Computed values

| Crystal | Space group | Functional | Magnetic moment per atom [μB/atom] |
|---|---|---|---|
| Ca₂SnSeI₄ | Cmcm, no. 63 | r2SCAN | 0.00 |